DFT results

r2SCAN meta-GGA predicts that Hf1 Ni4 Pt1 (F$\bar{4}$3m) has a lattice constant a of 6.694 Å, a density of 13.47 g/cm³, a mean distance to the nearest neighbour of 2.493 Å, a shortest distance from Hf to its first shell of neighbours of 2.777 Å and a longest distance from Hf to its first shell of neighbours of 2.899 Å.